Calculated properties

Ba2PdZn2 (space group C2/m) | DFT-r2SCAN | volume per atom 30.2 Å^3/atom
Sc7Te (space group Cmcm) | DFT-r2SCAN | volume per atom 24.4 Å^3/atom
Ca2Pt2Al (space group Immm) | DFT-r2SCAN | volume per atom 21.2 Å^3/atom
Ti3NbS8 (space group R-3m) | r²SCAN+rVV10 | volume per atom 19.8 Å^3/atom